We ran PET-OMat-S (machine-learned potential) on AgFeI4 (C2, no. 5) and found that its shear modulus (Hill average) is 2.88 GPa, its Young's modulus (Hill average) is 6.90 GPa, its Poisson's ratio (Hill average) is 0.198, its longitudinal speed of sound in a polycrystal is 1.336 km/s, its transverse speed of sound in a polycrystal is 0.820 km/s and its elastic Debye temperature is 76.67 K.
When In5N2As2Sb (R3m, no. 160) is calculated with PET-MAD-S 1.6 (machine-learned potential), the shear modulus (Hill average) is 22.77 GPa, the Young's modulus (Hill average) is 61.38 GPa, the elastic constant C11 is 96.38 GPa, the elastic constant C12 is 48.51 GPa, the elastic constant C13 is 46.48 GPa and the elastic constant C33 is 135.5 GPa.
When Au2PbSb (P4/mmm) is calculated with SevenNet-l3i5 (machine-learned potential), the shear modulus (Hill average) is 9.87 GPa, the Young's modulus (Hill average) is 28.18 GPa, the elastic constant C11 is 77.50 GPa, the elastic constant C12 is 65.88 GPa, the elastic constant C13 is 48.39 GPa and the elastic constant C33 is 103.2 GPa.
We ran PBEsol on Cd2GaBiO6 (R3) and found that its shear modulus (Hill average) is 59.30 GPa, its Young's modulus (Hill average) is 156.5 GPa, its elastic constant C11 is 266.8 GPa, its elastic constant C12 is 135.4 GPa, its elastic constant C13 is 93.81 GPa and its elastic constant C33 is 172.5 GPa.
When PdP2 (Pa-3, no. 205) is calculated with PBEsol, the shear modulus (Hill average) is 94.91 GPa, the Young's modulus (Hill average) is 238.2 GPa, the elastic constant C11 is 347.3 GPa, the elastic constant C12 is 69.36 GPa and the elastic constant C44 is 73.20 GPa.
When UFe2Ge2 (I4/mmm, no. 139) is calculated with MACE-MPA-0 (machine-learned potential) (remark: doubtful: the cell is unstable against strain in DFT), the shear modulus (Hill average) is 45.58 GPa, the Young's modulus (Hill average) is 125.0 GPa, the Poisson's ratio (Hill average) is 0.371, the longitudinal speed of sound in a polycrystal is 4.630 km/s, the transverse speed of sound in a polycrystal is 2.097 km/s and the elastic Debye temperature is 280.2 K.
We ran r2SCAN on PdSiSe (Pca2_1, no. 29) and found that its shear modulus (Hill average) is 61.26 GPa, its Young's modulus (Hill average) is 156.2 GPa, its Poisson's ratio (Hill average) is 0.275, its longitudinal speed of sound in a polycrystal is 5.462 km/s and its transverse speed of sound in a polycrystal is 3.045 km/s.
We ran PET-OMat-S (machine-learned potential) on Pb4N2Se (Cmcm) and found that its shear modulus (Hill average) is 21.69 GPa, its Young's modulus (Hill average) is 56.62 GPa, its Poisson's ratio (Hill average) is 0.305, its longitudinal speed of sound in a polycrystal is 2.848 km/s, its transverse speed of sound in a polycrystal is 1.507 km/s and its elastic Debye temperature is 175.7 K.